* monoclinic HfO2(-111) chlorinated to 2.3 Cl/nm² at terminal sites and 6.9 Cl/nm² at bridging sites, reaction Cl* + Hf(NEtMe)4 → NEtMe* + HfCl(NEtMe)3 (Hf(NEtMe)4 = tetrakis(ethylmethylamido)hafnium), supercell area 1.31 nm², p_gas = 10 Pa: transition-state theory on rev-vdW-DF2//r2SCAN+rVV10 (remark: this method missed its lab check on sticking probabilities; includes the strain of a crowded layer) log10 of the net rate per site in s⁻¹, ignoring competing reactions (150 °C) -17.3, log10 of the net rate per site in s⁻¹, ignoring competing reactions (250 °C) -15.1, log10 of the net rate per site in s⁻¹, ignoring competing reactions (350 °C) -13.6, log10 of the net rate per site in s⁻¹, ignoring competing reactions (450 °C) -12.5
* clean ruthenium (0001) surface, reaction HfCp2Me2 → C12H15Hf* + H* (by C-H scission; HfCp2Me2 = bis(cyclopentadienyl)dimethylhafnium) at a full inhibitor layer of butanethiol (bound by BuSH → C4H9S* + ½ H2; 5.7 per nm²), supercell area 1.57 nm², p_gas = 10 Pa: transition-state theory on optB88-vdW//r2SCAN+rVV10 (remark: not checked against measurements; from a constrained structure, not a true saddle; the final products' energy is unknown; the inhibitors move aside, over an unknown barrier; with estimated vibrations) log10 of the net rate per site in s⁻¹, ignoring competing reactions (150 °C) -60.1, log10 of the net rate per site in s⁻¹, ignoring competing reactions (250 °C) -49.3, log10 of the net rate per site in s⁻¹, ignoring competing reactions (350 °C) -41.9
* clean tungsten (110) surface, reaction Ru(tmm)(CO)3 → Ru(tmm)(CO)2* + CO* (Ru(tmm)(CO)3 = tricarbonyl(trimethylenemethane)ruthenium) at a full inhibitor layer of butanethiol (bound by BuSH → C4H9S* + ½ H2; 6.1 per nm²), supercell area 1.48 nm², p_gas = 10 Pa: transition-state theory on r2SCAN+rVV10 (remark: not checked against measurements; from a constrained structure, not a true saddle; the final products' energy is unknown; the inhibitors move aside, over an unknown barrier; the top may be a constrained point on the way into the layer; with estimated vibrations) log10 of the net rate per site in s⁻¹, ignoring competing reactions (150 °C) -68.4, log10 of the net rate per site in s⁻¹, ignoring competing reactions (250 °C) -56.0, log10 of the net rate per site in s⁻¹, ignoring competing reactions (350 °C) -47.5
* amorphous SiO2 surface bearing 4.1 OH groups per nm², reaction O-H* + Ru(tmm)(CO)3 → O-Ru(CO)3(tmm·H)* (Ru(tmm)(CO)3 = tricarbonyl(trimethylenemethane)ruthenium) at a full inhibitor layer of phenylphosphonic acid (bound by PhPO3H2 + OH* → PC6H6O3* + H2O; 3.4 per nm²), supercell area 1.45 nm², p_gas = 10 Pa: transition-state theory on optB88-vdW//r2SCAN+rVV10 (remark: not checked against measurements; a surface atom is drawn up, over an unknown barrier; from a constrained structure, not a true saddle; one patch of a glass that a learned potential made; the final products' energy is unknown; the slab has a lower form; with estimated vibrations) log10 of the net rate per site in s⁻¹, ignoring competing reactions (150 °C) -50.5, log10 of the net rate per site in s⁻¹, ignoring competing reactions (250 °C) -41.2, log10 of the net rate per site in s⁻¹, ignoring competing reactions (350 °C) -34.8
* TiN (100), bare, reaction Ru(cymene)(chd) → Ru(chd)* + cymene* (Ru(cymene)(chd) = (1,3-cyclohexadiene)(p-cymene)ruthenium) at a full inhibitor layer of bis(dimethylamino)dimethylsilane (bound by SiMe2(NMe2)2 → SiC4H12N* + C2H6N*; 1.1 per nm²), less one molecule per cell,, supercell area 1.78 nm², p_gas = 10 Pa: transition-state theory on rev-vdW-DF2//r2SCAN+rVV10 (remark: not checked against measurements; a by-product's leaving isn't counted; from a constrained structure, not a true saddle; with estimated vibrations) log10 of the net rate per site in s⁻¹, ignoring competing reactions (150 °C) -18.4, log10 of the net rate per site in s⁻¹, ignoring competing reactions (250 °C) -15.4, log10 of the net rate per site in s⁻¹, ignoring competing reactions (350 °C) -13.3